{"formula": "wurtzite magnesium telluride", "sg": "P6_3mc", "case": "temperature: 300", "xc": "r2SCAN+rVV10", "lattice thermal conductivity along the most conductive direction at 300 K (BTE, r2SCAN) [W/(m K)]": 15.11, "Tr(κ_L)/3 of the isotopically pure material at 300 K (BTE, r2SCAN functional) [W/(m K)]": 13.98, "τ_4ph⁻¹/τ_tot⁻¹ for heat-carrying modes (r2SCAN-BTE, T = 300 K) [%]": 21.3, "phonon mean free path at 50% cumulative lattice thermal conductivity at 300 K (BTE, r2SCAN) [nm]": 102.5, "κ_lat along the a axis at 300 K from the phonon Boltzmann equation in r2SCAN [W/(m K)]": 12.55, "r2SCAN lattice thermal conductivity κ_L in the b direction at 300 K from the phonon Boltzmann equation [W/(m K)]": 12.55}
{"formula": "orthorhombic ordered SnSe0.5S0.5", "sg": "Pmn2_1", "case": "temperature: 300", "xc": "r2SCAN+rVV10", "lattice thermal conductivity along the most conductive direction at 300 K (BTE, r2SCAN) [W/(m K)]": 3.03, "Tr(κ_L)/3 of the isotopically pure material at 300 K (BTE, r2SCAN functional) [W/(m K)]": 1.77, "τ_4ph⁻¹/τ_tot⁻¹ for heat-carrying modes (r2SCAN-BTE, T = 300 K) [%]": 12.2, "phonon mean free path at 50% cumulative lattice thermal conductivity at 300 K (BTE, r2SCAN) [nm]": 12.2, "κ_lat along the a axis at 300 K from the phonon Boltzmann equation in r2SCAN [W/(m K)]": 3.03, "r2SCAN lattice thermal conductivity κ_L in the b direction at 300 K from the phonon Boltzmann equation [W/(m K)]": 0.71}
{"formula": "monoclinic ScSbO4", "sg": "P2/c", "case": "temperature: 300", "xc": "r²SCAN", "lattice thermal conductivity along the most conductive direction at 300 K (BTE, r2SCAN) [W/(m K)]": 18.05, "Tr(κ_L)/3 of the isotopically pure material at 300 K (BTE, r2SCAN functional) [W/(m K)]": 15.93, "τ_4ph⁻¹/τ_tot⁻¹ for heat-carrying modes (r2SCAN-BTE, T = 300 K) [%]": 2.3, "phonon mean free path at 50% cumulative lattice thermal conductivity at 300 K (BTE, r2SCAN) [nm]": 58.7, "κ_lat along the a axis at 300 K from the phonon Boltzmann equation in r2SCAN [W/(m K)]": 14.99, "r2SCAN lattice thermal conductivity κ_L in the b direction at 300 K from the phonon Boltzmann equation [W/(m K)]": 14.58}
{"formula": "rhombohedral AcPaO4", "sg": "R-3m", "case": "temperature: 300", "xc": "r²SCAN", "lattice thermal conductivity along the most conductive direction at 300 K (BTE, r2SCAN) [W/(m K)]": 9.13, "Tr(κ_L)/3 of the isotopically pure material at 300 K (BTE, r2SCAN functional) [W/(m K)]": 7.19, "τ_4ph⁻¹/τ_tot⁻¹ for heat-carrying modes (r2SCAN-BTE, T = 300 K) [%]": 5.4, "phonon mean free path at 50% cumulative lattice thermal conductivity at 300 K (BTE, r2SCAN) [nm]": 27.0, "κ_lat along the a axis at 300 K from the phonon Boltzmann equation in r2SCAN [W/(m K)]": 6.21, "r2SCAN lattice thermal conductivity κ_L in the b direction at 300 K from the phonon Boltzmann equation [W/(m K)]": 6.21}